{"compound": "K2MgFe(CN)6", "space_group": "P2_1/c, #14", "method": "r2SCAN", "total magnetic moment per atom [μB/atom]": 0.00}
{"compound": "Ag2PbO2", "space_group": "C2/c", "method": "HSE06", "total magnetic moment per atom [μB/atom]": 0.00}